DFT results

formula & symmetry & system & functional & remark & result \\
\hline
Mo(110)-(2×1)-O (0.5 ML, threefold hollow sites) & - & reaction BuSH → SBu* + H* (by S-H scission, on the surface's metal atoms; BuSH = butanethiol), 1.12 nm² surface unit cell, gas-phase pressure of 10 Pa & transition-state theory on optB88-vdW//r2SCAN+rVV10 & r2SCAN+rVV10 missed its lab check on sticking probabilities; assumes that the H is carried off; with estimated vibrations & log10 of the net rate per site in s⁻¹, ignoring competing reactions (150 °C) 4.4; log10 of the net rate per site in s⁻¹, ignoring competing reactions (250 °C) 4.4; log10 of the net rate per site in s⁻¹, ignoring competing reactions (350 °C) 4.3; log10 of the net rate per site in s⁻¹, ignoring competing reactions (450 °C) 4.3 \\
bare (111)-oriented iridium surface & - & ordered monolayer of the carboxylic acid C19H38O2 (R-COOH → RCOO* + ½ H2, R = octadecyl), 4.49 molecules per square nanometre, with 2 in the computational cell & optB88-vdW on rev-vdW-DF2 geometries & not checked against measurements; noisy by about 0.05 eV & work function of the uncoated surface 5.77 eV \\
Ta(CH₃O)₂* + H* → Ta(CH₃O)* + CH₃OH* on Al-terminated Al₃Ta(110) & - & - & harmonic transition-state theory on RPBE//rev-vdW-DF2 & the saddle is only one stage's, and another may be higher; DFT didn't follow the whole path & log10 of the forward rate constant in s⁻¹ (200 °C, per site at unit coverages) -0.7; log10 of the forward rate constant in s⁻¹ (300 °C, per site at unit coverages) 1.9; log10 of the forward rate constant in s⁻¹ (400 °C, per site at unit coverages) 3.7; log10 of the backward rate constant in s⁻¹ (300 °C, per site at unit coverages) 8.0 \\
CCO(a) → CO(a) + C(a) on the rhodium (111) surface & - & - & r2SCAN+rVV10//rev-vdW-DF2 & not checked against measurements; the slab's lower magnetic state isn't used & reaction energy (each species adsorbed separately) -0.97 eV \\
diamond cubic Si & Fd3̄m, no. 227 & N_Si-Al_Si, charge -1, spin 1/2, about Cs symmetry, nucleus: Si with 4 Si at 2.35 to 2.36 Å, 3.77 Å from the atom with the most spin & HSE06 & the isotropic part lacks core polarization & isotropic ²⁹Si hyperfine coupling a -31.8 MHz; axial ²⁹Si hyperfine coupling b (A∥ = a + 2b) -3.43 MHz \\
layer of C adatoms on the (110) surface of IrAl with mixed Al-Ir termination & - & surface cell area 1.02 nm² & optB88-vdW//rev-vdW-DF2 & not checked against measurements; the surface itself rearranges; at best metastable in rev-vdW-DF2 & mean formation energy per adsorbate (7.8 per nm², against CH4(g) and H2(g)) 3.03 eV \\
the gas-phase abstraction MoCl4 + SiH3 → MoCl3 + SiH3Cl & - & - & r2SCAN-D4//ωB97X-D3(BJ) & the same calculation in ωB97M-V missed its lab check on transition metals' reaction enthalpies & reaction enthalpy at 298 K -92.6 kJ/mol \\
gas-phase dissociation Co(allyl)(CO)2 → Co(allyl)(CO) + CO & - & - & PBE0-D3(BJ)//ωB97X-D3(BJ) & not checked against measurements; the double hybrid and the other functionals disagree & bond dissociation energy at 0 K 1.57 eV \\
OCHNCHO adsorbate on Cu(111) & - & - & optB88-vdW//rev-vdW-DF2 & the same calculation in rev-vdW-DF2 missed its lab check & formation energy (against H2O(g), CH4(g), NH3(g) and H2(g)) 2.90 eV \\
a-InZnO (In:Zn = 1:2) & - & O atom (bonded to 3 In and 1 Zn; to 2 In and 1 Zn without the defect; 2.76 Å from the defect) at an O vacancy holding one H (charge +1; as H on metal; the missing O was bonded to 2 In and 2 Zn; nearest metals Zn at 2.0 Å, Zn at 2.1 Å, In at 2.1 Å, In at 2.4 Å and Zn at 3.4 Å) & r2SCAN & such values missed their lab check; a learned potential made the glass & quadrupole coupling C_Q of ¹⁷O 3.51 MHz; field-gradient asymmetry η 0.77 \\
non-crystalline SiO₂ carrying 4.1 OH per nm² of surface & - & C atom (in a molecule with no bond to the surface; bonded to 2 H and 2 C; C-C 1.48 to 1.52 Å) of intact adsorbed butanal, at a coverage of 0.69/nm² & r2SCAN+rVV10 & one small patch, and a learned potential made the glass; the surface is metastable, as it has a lower form; at best metastable, as a reacted form is lower & bond length C-H 1.10 Å; height above the adsorbate-free surface's top heavy atom -0.8 Å \\
H diffusion toward the bulk at the Ru(101̄0) surface & - & H coverage 1.4 × 10¹⁴ cm⁻², on-surface → subsurface (to 2.15 Å depth), lowest-energy site for each, w/o tunneling & r2SCAN+rVV10 + harmonic transition-state theory on rescaled rev-vdW-DF2 geometries and vibrations & - & log10 of the rate constant in s⁻¹ (200 °C) -0.8; log10 of the rate constant in s⁻¹ (300 °C) 1.6; log10 of the rate constant in s⁻¹ (400 °C) 3.3 \\
W (110), bare & - & reaction HfCpCl3 → Hf(C5H5)Cl2* + Cl* (HfCpCl3 = trichloro(cyclopentadienyl)hafnium) at a full inhibitor layer of aniline (bound by aniline → C6H6N* + ½ H2; 2.0 per nm²), 1.48 nm² supercell & r2SCAN+rVV10 & not checked against measurements; from a constrained structure, not a true saddle & transition-state energy (relative to the separated reactants) -1.18 eV \\
the reaction cyclo[CH2CH2CH2CH2CH]* → cyclo[CH2CH2CH2CHCH]* + H* on Si-terminated C49-TiSi2(021) (axes a < c < b) & - & - & rev-vdW-DF2 & not checked against measurements & reaction energy (each species adsorbed separately) 0.15 eV \\
In(SO₄)(H₂O)₅⁺ (aq) & - & octahedral, singlet, ligand bound by 1 sulfuryl O; ligand, in any protonation state: sulfate & B3LYP-D4/C-PCM with no outer waters & - & highest harmonic wavenumber 3792 cm-1 \\
wurtzite AlN & P6₃mc, no. 186 & Nᵢ center, charge state -3 & r2SCAN & - & Bader charge of N (one atom 2.8 Å from the defect's centre) -2.40 e; Bader charge of N (mean over 2 atoms 3.4 Å from the defect's centre) -2.40 e; Bader charge of N (one atom 3.5 Å from the defect's centre) -2.41 e; Bader charge of N (mean over 2 atoms 3.8 Å from the defect's centre) -2.38 e \\